Within MACE-MPA-0+D3(BJ) (machine-learned potential), tetragonal ordered Cd0.25Hg0.25Zn0.5Te [P-42m] is found to have a C44 of 21.13 GPa, a highest zone-center phonon frequency of the computed cell of 168.8 cm^-1, a ν (Hill average) of 0.354, a longitudinal wave velocity of the polycrystalline aggregate of 3.242 km s⁻¹, a S-wave velocity of the polycrystalline material of 1.540 km s⁻¹ and a Debye temperature Θ_D from the average sound velocity of 162.8 K. tetragonal Zr3C2N [I4/mmm] was studied in SevenNet-l3i5 (machine-learned potential), where its C44 equals 125.4 GPa, its ν (Hill average) equals 0.251, its longitudinal wave velocity of the polycrystalline aggregate equals 7.959 km s⁻¹, its S-wave velocity of the polycrystalline material equals 4.590 km s⁻¹ and its Debye temperature Θ_D from the average sound velocity equals 646.7 K. rhombohedral ordered Rb0.8K0.2H [R-3m] was studied in PET-OMAD-S (machine-learned potential), where its C44 equals 10.16 GPa, its ν (Hill average) equals 0.231, its longitudinal wave velocity of the polycrystalline aggregate equals 3.213 km s⁻¹, its S-wave velocity of the polycrystalline material equals 1.900 km s⁻¹ and its Debye temperature Θ_D from the average sound velocity equals 213.3 K. Cd4ZnS4Se [R3m] was studied in PET-OMat-S (machine-learned potential), where its C44 equals 16.41 GPa, its ν (Hill average) equals 0.341, its longitudinal wave velocity of the polycrystalline aggregate equals 4.108 km s⁻¹, its S-wave velocity of the polycrystalline material equals 2.020 km s⁻¹ and its Debye temperature Θ_D from the average sound velocity equals 229.0 K. Within MACE-MPA-0+D3(BJ) (machine-learned potential), trigonal MgZn5Se6 [P3m1] is found to have a C44 of 19.02 GPa, a ν (Hill average) of 0.335, a longitudinal wave velocity of the polycrystalline aggregate of 4.381 km s⁻¹, a S-wave velocity of the polycrystalline material of 2.182 km s⁻¹ and a Debye temperature Θ_D from the average sound velocity of 254.7 K. tetragonal TiIrAl5 [P4/mmm] was studied in HISS, where its C44 equals 72.00 GPa, its ν (Hill average) equals 0.261, its longitudinal wave velocity of the polycrystalline aggregate equals 6.508 km s⁻¹, its S-wave velocity of the polycrystalline material equals 3.702 km s⁻¹ and its Debye temperature Θ_D from the average sound velocity equals 486.6 K. tetragonal MgZrGa6 [P4/mmm] was studied in MACE-MPA-0 (machine-learned potential), where its C44 equals 23.58 GPa, its ν (Hill average) equals 0.359, its longitudinal wave velocity of the polycrystalline aggregate equals 4.104 km s⁻¹, its S-wave velocity of the polycrystalline material equals 1.924 km s⁻¹ and its Debye temperature Θ_D from the average sound velocity equals 247.0 K. rhombohedral Hf2AlC [R-3m] was studied in PET-OMAD-S (machine-learned potential), where its C44 equals 76.31 GPa, its ν (Hill average) equals 0.229, its longitudinal wave velocity of the polycrystalline aggregate equals 4.794 km s⁻¹, its S-wave velocity of the polycrystalline material equals 2.843 km s⁻¹ and its Debye temperature Θ_D from the average sound velocity equals 369.8 K.